Computed values

cubic Cu1 Li2 Sb1 (F-43m, #216) | Boltzmann equation in r2SCAN | fractional contribution of intermode tunnelling to κ_ph at T = 300 K from the phonon Boltzmann equation in r2SCAN: 5.95 % | highest-to-lowest directional ratio of lattice thermal conductivity κ_l at 300 K obtained by solving the BTE with r2SCAN force constants: 1.00 | smallest principal value of the lattice thermal conductivity tensor at 300 K calculated with the r²SCAN functional: 3.88 W/m·K | mean relative phonon linewidth at 300 K (BTE, r2SCAN): 3.16 % | isotropic average of the lattice thermal conductivity tensor at 300 K (Boltzmann transport, r2SCAN meta-GGA): 3.88 W/m·K